| Compound | Symmetry | Theory | Remark | Energy of mixing from In3Al3S2Te4 and In3Al3Se2Te4 in the Cm structure [meV/atom] |
|---|---|---|---|---|
| In3Al3SeSTe4 | Cm, #8 | r2SCAN | doubtful: it includes the strain energy of another functional's geometry | 0.015 |